At the ωB97X-D3(BJ) level, gaseous RuFCl3⁻ (quartet, anion of: trichlorofluororuthenium) shows a largest ∠Cl–Ru–F of 180 deg.